compound & space group & case & functional & ΔE$_{sub}$ [eV] \\
\hline
Ba3Ta2O7 & I4/mmm & Y substituting for Ta, 1 in 4 & MACE-MPA-0 (machine-learned potential) & -3.07 \\
monoclinic MgSn$_{4}$Te$_{5}$ & C2/m, no. 12 & In-for-Sn substitution (site 2 of 2), 1 in 12 & PET-OMat-S (machine-learned potential) & -0.06 \\